First-principles data

formula; space group; theory; magnetic moment [Bohr magnetons per atom]
CuCo7; Fm-3m; PBEsol+SOC; 1.41